DFT results

When BiInSb2Te6 (C2) (Imm2-ordered, unlike-pair fraction 67%) is calculated with hybrid DFT (HSE06), the density of states within about 0.4 eV of the Fermi level is 0.349 states/eV per atom.

When beta1-potassium hexafluorouranate(IV) is calculated with hybrid DFT (HSE06), the calculated band gap is 3.5 eV.